DFT results

Q: What does TASK give for a near-interface O vacancy with N incorporated in an amorphous Al₂O₃/bixbyite In₂O₃(001) stack (2.4 Å into the bixbyite In2O3 from interface 1) (remark: one site in one model; the same calculation in HSE06 missed its lab check)?
A: The transition level above valence band of bixbyite In2O3 (+3/0) is 0.75 eV and the transition level above valence band of bixbyite In2O3 (0/-1) is 1.23 eV.